DFT results

RPBE gives CoSi2 [Fm-3m] (CaF2-type, under pure shear stress on (110) along [1-10]) (remark: past the first instability in r2SCAN) a true (Cauchy) shear stress when sheared by 42% of 22.0 GPa, a true (Cauchy) shear stress when sheared by 45.5% of 23.5 GPa, a true (Cauchy) shear stress when sheared by 49% of 24.1 GPa, a true (Cauchy) shear stress when sheared by 52.5% of 24.0 GPa and a true (Cauchy) shear stress when sheared by 56% of 22.8 GPa.
DFT-r2SCAN gives an ordered alloy formed by replacing 1 out of every 8 In atoms with Ge in InP [F-43m] (electrically neutral F-43m cell of In7GeP8, shear loading along [11-2] on (111), fully relaxed apart from the imposed shear) a true (Cauchy) shear stress when sheared by 21% of 2.89 GPa, a true (Cauchy) shear stress when sheared by 24.5% of 3.21 GPa, a true (Cauchy) shear stress when sheared by 28% of 3.49 GPa, a true (Cauchy) shear stress when sheared by 31.5% of 3.71 GPa, a true (Cauchy) shear stress when sheared by 35% of 3.83 GPa and a true (Cauchy) shear stress when sheared by 38.5% of 3.89 GPa.